When a freestanding (111) thin film (t = 1.91 nm) of Au (space group Fm-3m) (8 atomic layers, 300 K, current along [1-21]) is calculated with PBEsol + non-self-consistent spin-orbit coupling on rescaled r²SCAN geometries (remark: not checked against measurements), the ballistic Landauer conductance per unit width at μ − E_F = -0.2 eV is 20.4 G₀/nm, the ballistic Landauer conductance per unit width at μ − E_F = -0.1 eV is 20.8 G₀/nm, the ballistic Landauer conductance per unit width at μ − E_F = +0.1 eV is 21.4 G₀/nm and the ballistic Landauer conductance per unit width at μ − E_F = +0.2 eV is 21.3 G₀/nm.

When the mean line of the regular Si atoms inside the amorphous SiO2 in a stack of atomistic model 3 of SiO2 on the basal planes of 4H-SiC is calculated with HSE06 ΔSCF (remark: one small model of the interface; the frozen core made Si's shifts 12% too large in test molecules; includes this model's interface dipole), the Si 2p core-electron binding energy shift (ΔCEBE), with the 4H-SiC interior average set to zero is 2.88 eV.

When the reaction HF(g) → HF(surface, split or whole) on HF-adsorbed bixbyite In2O3(111) (10.1 HF/nm², initially bare) (1.78 nm² cell) is calculated with rev-vdW-DF2//r²SCAN+rVV10 (remark: not checked against measurements; a rebuilt layer, which a real surface needn't reach), the avg. reaction energy, zero to current coverage is -1.13 eV and the coverage-averaged reaction energy, 6.8 nm⁻² → this coverage is -0.85 eV.

We ran r²SCAN on the Σ33 (225)[1-10] symmetric tilt grain boundary in rock-salt MgO (remark: from thin grains and few k-points, so it can be tenths of an eV off; the two grains' band edges are offset, which narrows the gap) and found that its energy of the highest occupied state relative to the bulk valence-band top is 0.55 eV and its lowest unoccupied state energy referenced to the bulk conduction-band minimum is -1.68 eV.

When the reaction Pt(MeCp)Me3 → C9H15Pt* + H* (dissociative adsorption) on bare Ru(0001) surface (1.01 nm² cell) is calculated with r²SCAN+rVV10, the R(H-C) in the transition-state geometry, bond broken is 1.40 Å and the lower bound on the TS imaginary frequency is 828 cm-1.

When wurtzite GaN co-doped with Ca (16.7% of cation sites) and Hf (16.7% of cation sites) ((0001) film at -2% biaxial strain, one quasi-random Ga32Ca8Hf8N48 cell) is calculated with GGA-PBEsol (remark: not checked against measurements), the open-circuit longitudinal sound velocity along the c axis is 6.33 km/s.

When GaCl3 adsorbate on a fluorinated α-Al2O3(0001) slab, 15.3 bridging F atoms/nm² (coverage 0.73 per nm², intact) is calculated with r²SCAN+rVV10, the Bader charge on the adsorbate (net, positive for electron loss) is 0.03 e and the VL shift upon adsorption is 0.11 eV.

When gaseous Ta(NtBu)(NMe2)2 (name: (tert-butylimido)bis(dimethylamido)tantalum) is calculated with ωB97M-V//ωB97X-D3(BJ), the contribution of tantalum 5d atomic orbitals to the molecular orbital holding the excess electron in the relaxed anion is 58 %, the contribution of tantalum 6s atomic orbitals to the molecular orbital holding the excess electron in the relaxed anion is 35 % and the RMS orbital radius of the additional electron in the relaxed negative ion is 2.0 Å.